DFT results

We ran HSE06 on a (100)-oriented surface of Ba$_{2}$TaS$_{2}$Se$_{2}$ [#139] (4.8 Å film) and found that its calculated E$_{gap}$ is 0.00 eV.

We ran MACE-MPA-0 (machine-learned potential) on a neutral N monovacancy (next to 1 Al and 5 Sc) in ordered Sc$_{0.5}$In$_{0.375}$Al$_{0.125}$N [#6] (32-atom cell, from the pure elements) and found that its energy of formation is 3.81 eV.

We ran r2SCAN on RhCoPd$_{2}$As$_{2}$ [#115] and found that its a is 3.780 Å and its length of lattice vector c is 6.158 Å.

When Rh3Pt [I4/mmm] is calculated with HSEsol, the atomic volume is 13.6 Å^3/atom.

We ran HSE06 on Fe$_{2}$Ni$_{3}$ [#12] and found that its net magnetic moment μ is 1.75 μ_B/atom. When Fe0.4Ni0.6 (alloy, Fm-3m) is measured, the saturation moment per atom is 1.45 μB.

We ran mBEEF on a neutral Sr vacancy in Sr3LaFe4O12 [Im-3m] (40-atom cell) and found that its DOS within ~0.4 eV of E$_{F}$ is 0.178 states/eV per atom and its maximum site-projected spin moment is 3.352 Bohr magnetons.

When neutral H in an interstitial position in ScMnFe$_{2}$C [#123] (40-atom cell) is calculated with HSE06, the DOS within ~0.4 eV of E$_{F}$ is 0.329 states/eV per atom, the spin polarization near E$_{F}$ is -19.87 %, the total spin magnetic moment of the cell is 34.71 Bohr magnetons and the maximum site-projected spin moment is 3.164 Bohr magnetons.

We ran r2SCAN on Nb substituting for Hf in HfIrAl5 [P4/mmm] (1 in 4) and found that its DOS within ~0.4 eV of E$_{F}$ is 0.342 states/eV per atom.